DFT results

Q: What does r²SCAN give for an In atom (bonded to 5 O at 2.05 to 2.31 Å) in amorphous In-Ga-Zn oxide (In:Ga:Zn = 3:1:2) (defect-free, quenched sample 5) (remark: such values missed their lab check, which had only other elements; a learned potential made the glass)?
A: The indium-115 quadrupolar coupling C_Q is -278 MHz and the asymmetry parameter η of the electric field gradient tensor is 0.20.

Task: estimate the PBEsol result for a rutile TiO2 supercell (8 formula units) with 4 Ge substituting for Ti (SG Cm, 1 SQS cell, unstressed) (remark: not checked against measurements).
Answer: lowest zone-centre optical mode frequency (24-atom cell, LO–TO splitting neglected) 91 cm^-1 and frequency of the highest zone-center optical mode (24 atoms per cell, no LO/TO splitting) 808 cm^-1

Task: estimate the PBEsol + harmonic transition-state theory on rescaled r2SCAN geometries and vibrations result for O_i diffusion in Ni3Al in #221 (remark: not checked against measurements; run without spin, though r2SCAN would give the crystal moments).
Answer: log10 of the diffusion coefficient in m²/s at 100 °C -18.5, log10 of the diffusion coefficient in m²/s at 400 °C -13.1, log10 of the diffusion coefficient in m²/s at 800 °C -10.6, effective activation energy of diffusivity, −k_B d(ln D)/d(1/T), at 400 °C 0.89 eV and log10 of the diffusion pre-exponential factor D_0 (m²/s) at 400 °C -6.4

Q: What does binary-encounter-Bethe (BEB) theory on Hartree-Fock orbitals with an ωB97M-V threshold give for gaseous MoI4 (name: molybdenum tetraiodide) (remark: not checked against measurements; its ionization threshold is unsure; Hartree-Fock's electronic state may differ from DFT's)?
A: The total ionisation cross section σ_ion for 10 eV electrons is 0.462 Å², the total ionisation cross section σ_ion for 12 eV electrons is 2.25 Å², the total ionisation cross section σ_ion for 15 eV electrons is 6.94 Å², the total ionisation cross section σ_ion for 20 eV electrons is 13.4 Å², the total ionisation cross section σ_ion for 30 eV electrons is 20.3 Å² and the total ionisation cross section σ_ion for 50 eV electrons is 24.2 Å².

Q: What does RPBE give for Co at the Σ5 (310)[001] symmetric tilt grain boundary in fcc Cu (solute concentration per unit boundary area: 1.24 nm⁻²) (remark: the same calculation in r2SCAN missed its lab check; the functionals disagree on the sign)?
A: The min. E_seg, E(most stable segregation site) − E(most stable site in bulk Cu) is 0.07 eV.

Q: What does RPBE//rev-vdW-DF2 give for rutile-type RuO2 (remark: not checked against measurements; open d shells are described poorly without a U)?
A: The Gibbs formation energy at 200 °C under 1 bar O2, from solid Ru, harmonic phonons is -0.514 eV atom⁻¹, the Gibbs formation energy at 300 °C under 1 bar O2, from solid Ru, harmonic phonons is -0.451 eV atom⁻¹ and the Gibbs formation energy at 400 °C under 1 bar O2, from solid Ru, harmonic phonons is -0.388 eV atom⁻¹.

Task: estimate the r2SCAN+rVV10 result for ClF3/RuAl(110), clean surface (coverage 1.00 per nm², reacted: split into Cl (on Al and Ru), F (on Al and Ru) and 2 × F (on Al), 3 Cl-F bonds opened).
Answer: E_ads,nl (nonlocal dispersion part of the adsorption energy) -0.33 eV

Q: What does r2SCAN+rVV10//rev-vdW-DF2 give for cyclic C(CH(CH3)2)CH2CH2CH(CH3)CHCH adsorbed on Ru(10-11) (remark: the same calculation in rev-vdW-DF2 missed its lab check)?
A: The reaction energy of formation from gaseous CH4 and gaseous H2 is 6.24 eV.

Q: What does ωB97M-V//ωB97X-D3(BJ) give for O atom loss from gaseous CrO2Br to form CrOBr (remark: not checked against measurements; unsure, as CCSD(T) disagrees; the double hybrid and the other functionals disagree)?
A: The bond dissociation energy (BDE) at 0 K is 4.17 eV.

Q: What does rev-vdW-DF2//r2SCAN+rVV10 give for the reaction O-H* + Ru(tmm)(CO)3 → O-Ru(CO)3(tmm·H)* (Ru(tmm)(CO)3 = tricarbonyl(trimethylenemethane)ruthenium) at a full inhibitor layer of trimethoxy(propyl)silane (bound by Si(nPr)(OMe)3 + H* → SiC5H13O2* + CH4O; 2.3 per nm²), less one molecule per cell, on hydroxylated ZrO2(-111) in the monoclinic phase, with 4.5 bridging OH/nm² (1.33 nm² periodic slab model) (remark: not checked against measurements)?
A: The reaction energy from the separated reactants to the adsorbed products is -0.08 eV.

Q: What does r2SCAN + spin-orbit coupling give for YRu2P2 in #139 (relaxed using the r2SCAN functional)?
A: The average carrier speed at the Fermi level is 6.03 ×10⁵ m/s.

Q: What does rev-vdW-DF2//r2SCAN+rVV10 give for the reaction PH2C(CH3)3(g) → PHC(CH3)3* + H* (dissociative adsorption; PHC(CH3)3 goes to the In atom and H to the P atom) at two top atoms that surface each other across a trough (bare In and bare P) on clean (110) InP (computational cell spanning 1.47 nm^2) (remark: not checked against measurements)?
A: The E_ads before reaction (negative = bound) is -1.04 eV and the final-state energy referenced to the separated reactants is -0.55 eV.